Calculated properties

## Mg5ZnO6 in C2/m
PBEsol results
a-axis length: 13.00 angstrom
b lattice parameter: 2.987 angstrom
unit-cell parameter c: 5.967 angstrom
angle between the a and c axes of the conventional cell: 103.3 degrees

## IrCo2NiAl4 in Pmmm
PBEsol results
a-axis length: 2.888 angstrom
b lattice parameter: 5.734 angstrom
unit-cell parameter c: 5.789 angstrom

## hexagonal HfC in P6_3mc
PBEsol results
a-axis length: 3.772 angstrom
unit-cell parameter c: 9.220 angstrom

## α-Li3N
PBEsol results
a-axis length: 3.610 angstrom
unit-cell parameter c: 3.849 angstrom
mass density: 1.332 g cm⁻³
average nearest-neighbor distance ⟨dNN⟩: 2.004 angstrom
mean N–neighbor distance (8 nearest neighbors): 2.044 angstrom
expt.: a = 3.648, c = 3.875 Å (α), density = 1.27 g/cm³